compound, symmetry, system, method, remark, result
reaction (Cp)* → CHCHCHCHCH* on Si-terminated C49-TiSi2(021) (axes a < c < b), -, -, rev-vdW-DF2, not checked against measurements, reaction energy (each species adsorbed separately) -0.21 eV
overlayer of carbon adatoms on the ZrSi₂(021) slab terminated by Si (bulk axes c < a < b), -, 0.92 nm² cell, r2SCAN+rVV10//rev-vdW-DF2, not checked against measurements; the surface itself rearranges; lies above a mixture of thinner and denser layers in rev-vdW-DF2, "mean formation energy per adsorbate (6.6 per nm², against CH4(g) and H2(g)) 2.07 eV"
"P21/c Hf₀.₅Zr₀.₅O₂ with 3.12% of the cations replaced by Mg, charge-balanced by O vacancies at 1.56% site concentration", -, "clamped to the polar phase's (111) plane at -1% biaxial strain, in its own lowest orientation, one quasi-random Zr16Hf15MgO63 cell", DFT-PBEsol, not checked against measurements; the monoclinic phase is strongly distorted, energy relative to the polar Pca21 film 22.0 meV per formula unit
HF on the TiN(111) surface with a full monolayer of O substituting for the next N layer, -, "coverage 1.08 per nm², intact", vdW-DF2, not checked against measurements; an idealized termination, adsorption energy (negative if bound) -0.24 eV
Al(CH3O)Cl2 adsorbed on Al-terminated Al3Ta(110), -, -, optB88-vdW//rev-vdW-DF2, the same calculation in rev-vdW-DF2 missed its lab check on binding energies, harmonic free energy of adsorption at 10 Pa (200 °C) -1.46 eV; harmonic free energy of adsorption at 10 Pa (300 °C) -1.19 eV; harmonic free energy of adsorption at 10 Pa (400 °C) -0.91 eV
wurtzite AlN co-doped with Mg (16.7% of cation sites) and Zr (16.7% of cation sites), -, "(0001) film at 0% biaxial strain, one quasi-random Al32Mg8Zr8N48 cell", r2SCAN+rVV10, not checked against measurements, longitudinal sound speed along c at open circuit 8.72 km/s
anyuiite (AuPb₂), -, r2SCAN structure, HSE06 + Boltzmann transport with a constant mean free path, not checked against measurements, "transverse orbital magnetoresistance Δρ/ρ (averaged over three axes, with field times mean free path at 100 T nm) 2.0 %; transverse orbital magnetoresistance Δρ/ρ (averaged over three axes, with field times mean free path at 1000 T nm) 44 %; longitudinal orbital magnetoresistance Δρ/ρ (averaged over three axes, with field times mean free path at 100 T nm) 1.1 %; longitudinal orbital magnetoresistance Δρ/ρ (averaged over three axes, with field times mean free path at 1000 T nm) 25 %"
"In-Ga-Zn oxide (amorphous, 1:3:2 metal atomic ratio)", -, "O atom (bonded to 1 In, 1 Ga and 1 Zn at 1.78 to 2.12 Å), defect-free, quenched sample 2", HSE06 on r2SCAN geometries, such values missed their lab check; a learned potential made the glass, quadrupole coupling C_Q of ¹⁷O 4.88 MHz
the aqueous cleavage of the Si-O bond of Si(C3H7)(OH)2-OSiH3 (a cluster model of a low-k film or a silane's monolayer) by OH⁻, -, "3 further explicit waters, etchant at 1 mol/L, associative path", ωB97M-V/SMD//B3LYP-D4, this method missed its lab check, "Gibbs energy barrier at 25 °C (largest rise from the reactants or any minimum reached first) 60.2 kJ/mol; log10 of the Eyring rate per bond in s⁻¹ (25 °C, 1 mol/L of etchant) 2.3; log10 of the second-order Eyring rate constant per bond in L mol⁻¹ s⁻¹ (25 °C, dilute limit) 4.2"
"thermal ALD of Rh on Rh(211) from RhCp(CO)2, then HCOOH", -, "doses: 10 Pa for 2 s then 100 Pa for 10 s, with 5 s purges", a mean-field microkinetic model on r2SCAN+rVV10//rev-vdW-DF2 (worse than guessing on published processes), "this model missed its lab check; every site acts as a step edge in the model; the precursor already loosens a ligand as it lands; the model has no sink for the precursor's carbon, so any that stays limits growth; no sign that the precursor is stable; the slab's lower magnetic state isn't used", highest temperature of the ALD window (scanned from 50 to 400 °C) 400 °C
wurtzite GaN, P63mc, "Mn on Ga's site next to a vacancy of Ga, net spin 5 μB at charge 0 and 4 μB at charge -1", r2SCAN + one-dimensional multiphonon theory with HSE06 coupling, "the spin is unsure; a lower electronic state was found; other routes probably dominate; such values missed their lab check badly, and real capture can be far faster", direct multiphonon capture cross-section at 300 K (hole capture at charge -1) 3e-16 cm²
(0001)-oriented β-Si₃N₄ covered by NH₂ and NH species at respective areal densities of 6.0 and 6.0 per nm², -, "etch step (*N)SiF3 + MeOH(g) → *NH + SiF3(OCH3)(g) (MeOH breaking the last Si-N back bond; once the site has reacted with 2 HF; the site also has a dative bond), 1.50 nm² cell", r2SCAN+rVV10, this method missed its lab check on barriers; the reference surface relaxed to a lower form, activation barrier (from the adsorbed state) 0.94 eV; transition-state energy (relative to the separated reactants) 0.35 eV; reverse barrier (from the adsorbed products) 1.41 eV
reaction CH₂FCN(g) + e⁻ → CH₂F⁺(g) + CN⁻(g) + e⁻, -, parent molecule: fluoroacetonitrile, PBE0-D3(BJ)//ωB97X-D3(BJ), not checked against measurements, thermochemical threshold energy at 0 K 10.32 eV
adsorbate-free Ru (0001) facet, -, "Cl atom (bonded to 3 Ru of the surface) of reacted WOCl4 (split into Cl3OW (on Ru) and Cl (on Ru)), coverage 0.99 per nm²", r2SCAN+rVV10, other products may be lower, shortest bond length Cl-Ru (to the surface) 2.41 Å; longest bond length Cl-Ru (to the surface) 2.51 Å; height above the adsorbate-free surface's top heavy atom 1.9 Å
ligand redistribution Ir(CH₂CHCH₂)(CO)₃(g) + AlH₃(g) → IrH(CO)₃(g) + AlH₂(CH₂CHCH₂)(g), -, -, PW6B95-D3(BJ)//ωB97X-D3(BJ), not checked against measurements, reaction enthalpy at 298 K -21.7 kJ/mol
Mg-doped wurtzite BeO with Mg on 50% of cation sites, -, "stress-free, one quasi-random Be24Mg24O48 cell", DFT-PBEsol, not checked against measurements, static permittivity perpendicular to c (at fixed strain) 7.87; static permittivity along c (at fixed strain) 10.29; optical permittivity perpendicular to c 3.11; optical permittivity along c 3.16
reaction RhH(PF3)4(g) + 2 SiH2I2(g) → RhSi(s) + SiI4(g) + 4 PF3(g) + 5/2 H2(g), -, -, ωB97M(2) with measured sublimation enthalpies and rev-vdW-DF2's formation energy of the solid, the same calculation in ωB97M-V missed its lab check, reaction enthalpy at 298 K 0.35 eV
amorphous Ta₂O₅ with a surface OH density of 4.7 nm⁻², -, surface O atom (bonded to H and 2 Ta; 1.8 Å below the surface's top heavy atom; one of 2 alike), r2SCAN on r2SCAN+rVV10 geometries, "one small patch, and a learned potential made the glass; the surface is metastable, as it has a lower form", "Bader charge of O (ground state) -1.26 e; Bader charge of O (with the core hole, counting its charge) -0.81 e"
Al(CH₃)ClF* → Al(CH₃)F* + Cl* step on the Al-terminated γ-TiAl(110) slab, -, -, harmonic transition-state theory on optB88-vdW//rev-vdW-DF2, the same calculation in rev-vdW-DF2 missed its lab check on barriers, "log10 of the forward rate constant in s⁻¹ (200 °C) 10.1; log10 of the forward rate constant in s⁻¹ (300 °C) 10.5; log10 of the forward rate constant in s⁻¹ (400 °C) 10.9; log10 of the backward rate constant in s⁻¹ (300 °C, per site at unit coverages) 12.1; log10 of the reaction probability per collision from the gas (300 °C) 0.0"
vanadium on W's site in free-standing monolayer WS2 (2H) under 2% biaxial compression, -, -, DFT-HSE06, "a hybrid suits the metal reservoir poorly; a lower bound, as the guest's own compounds aren't counted; not checked against measurements", "formation energy when neutral (W-rich, with V from bcc V) 0.06 eV; formation energy when neutral (S-rich, with V from bcc V) -2.64 eV"
CuAl2, I4/mcm, 0.2 at.% excess Cu, r2SCAN + transition-state theory with r2SCAN vibrations, this method missed its lab check on diffusion in compounds; a lower path may exist, Arrhenius activation energy at 300 °C of the net-transport (not tracer) diffusivity of Al (along c) 1.56 eV; log10 of the net-transport (not tracer) diffusivity of Al in cm²/s at 100 °C (along c) -23.7; log10 of the net-transport (not tracer) diffusivity of Al in cm²/s at 300 °C (along c) -16.3; log10 of the net-transport (not tracer) diffusivity of Al in cm²/s at 400 °C (along c) -14.3; prefactor of the net-transport (not tracer) diffusivity of Al (along c) 0.003 cm²/s; activation volume of the net-transport (not tracer) diffusivity of Al (along c) 1.07 atomic volumes
the gas-phase ion-pair formation e⁻ + CF3CF=CH2 → CF3CFCH⁺ (rearranged) + H⁻ + e⁻, -, "parent molecule: 2,3,3,3-tetrafluoropropene", PBE0-D3(BJ)//ωB97X-D3(BJ), not checked against measurements, thermochemical threshold energy at 0 K 11.89 eV
gaseous Ni(C2H4)(CO), -, name: carbonyl(ethylene)nickel, ωB97M-V without VV10//ωB97X-D3(BJ), not checked against measurements, mean static electronic polarizability 10.6 Å³
a Si vacancy near the interface of SiO2 on the polar faces of 4H-SiC, -, "1.3 Å into the 4H-SiC from interface 2, the C face, (000-1), of 4H-SiC against SiO2, at a site bonded to 4 C", HISS, one site in one model; a metastable level in HSE06; the defect moves or rebonds away from this site; the same calculation in HSE06 missed its lab check, transition level above valence band of 4H-SiC (+1/0) 3.09 eV; transition level above valence band of 4H-SiC (0/-1) 2.80 eV
molybdenum, "Im-3m, #229", "freestanding (100) thin film (t = 1.1 nm), 7 atomic layers, with 10.1 N atoms/nm² adsorbed in an ordered layer on the top face, 300 K, current along [011]", PBEsol on rescaled r2SCAN geometries, not checked against measurements, ballistic conductance per width 12.1 G₀/nm; ballistic conductance per cross-sectional area 0.854 ×10¹⁵ S/m²; ratio to the bulk's ballistic conductance per area 0.691; ratio to the bulk's conductivity (at the same constant relaxation time) 0.328; share of the ballistic conductance in the majority spin channel 53 %
a-InGaZnO₄ (cooling rate 3 K/ps), -, "O atom (bonded to 2 In, 1 Ga and 1 Zn at 1.90 to 2.25 Å), defect-free, quenched sample 7", LAK on r2SCAN geometries, such values missed their lab check; a learned potential made the glass, quadrupole coupling C_Q of ¹⁷O 4.09 MHz
"In-Ga-Zn oxide (amorphous, 3:1:1 metal atomic ratio)", -, "98 O atoms, defect-free, quenched sample 2", DFT-r2SCAN, not checked against measurements; a learned potential made the glass, "mean initial-state O 1s binding-energy shift (of the 12 bonded to 2 In and 1 Ga, relative to the mean of all) -0.04 eV; mean initial-state O 1s binding-energy shift (of the 14 bonded to 2 In, 1 Ga and 1 Zn, relative to the mean of all) 0.07 eV; mean initial-state O 1s binding-energy shift (of the 5 bonded to 2 In and 1 Zn, relative to the mean of all) -0.23 eV; mean initial-state O 1s binding-energy shift (of the 6 bonded to 2 In and 2 Zn, relative to the mean of all) 0.12 eV; mean initial-state O 1s binding-energy shift (of the 7 bonded to 3 In, relative to the mean of all) -0.45 eV; mean initial-state O 1s binding-energy shift (of the 13 bonded to 3 In and 1 Ga, relative to the mean of all) 0.21 eV"
"hydroxylated monoclinic ZrO2(-111), with 4.5 bridging OH per nm²", -, "reaction O-[C4H12NSi]* + Zr(NMe2)4 → O-Zr(NMe2)3* + [C4H12NSi]NMe2* (Zr(NMe2)4 = tetrakis(dimethylamido)zirconium) at a full inhibitor layer of bis(dimethylamino)dimethylsilane (bound by SiMe2(NMe2)2 + H* → SiC4H12N* + C2H7N; 2.3 per nm²), less one molecule per cell,, 1.33 nm² cell", optB88-vdW//r2SCAN+rVV10, not checked against measurements; an unconfirmed saddle, transition-state energy (relative to the separated reactants) 1.80 eV; activation barrier (from the adsorbed state) 3.86 eV
single water molecule incorporated molecularly or as two hydroxyl groups in amorphous indium gallium zinc oxide (In:Ga:Zn = 1:1:2), -, "at a site beside a void where it rests at charge 0 as two hydroxyls, with O bonded to Ga at 1.89 Å, Zn at 2.05 Å, and O bonded to Ga at 1.91 Å, In at 2.11 Å", DFT-HSE06, "a learned potential made the glass; not checked against measurements, and a related check on crystals missed; one site in one model; includes a lasting rearrangement of the glass", energy as two hydroxyls less that as the whole molecule -0.24 eV
alpha-quartz silica, -, "interstitial hafnium (Hfᵢ) diffusion, path: the lowest for long-range travel along one line, charge +4", DFT-PBEsol, depends on the cell's size; a rival form or path lies close; not checked against measurements, lowest principal value of the saddle's elastic dipole less the ground state's orientation average (positive if it expands the crystal) -8.5 eV; middle principal value of the saddle's elastic dipole less the ground state's orientation average (positive if it expands the crystal) 3.6 eV; highest principal value of the saddle's elastic dipole less the ground state's orientation average (positive if it expands the crystal) 7.5 eV
individual V atom on substrate-free graphene with an isolated C monovacancy, -, where it lands, r2SCAN+rVV10, this method missed its lab check, distance from the sheet's mid-plane 1.29 Å
"gaseous (1,5-cyclooctadiene)(ethylcyclopentadienyl)iridium (Ir(EtCp)(cod))", -, "C atom (bonded to H, 2 C and Ir; C-C 1.42 to 1.44 Å, C-Ir 2.28 Å; one of 2 alike), isolated molecule", PBEsol ΔSCF on r2SCAN+rVV10 geometries, "its lab check passed, but lacked some of these elements", "core-level C 1s binding energy (from the vacuum level, calibrated to one measured line) 290.06 eV; core-level C 1s binding-energy shift (relative to C bonded to 4 H in gaseous CH4) -0.78 eV"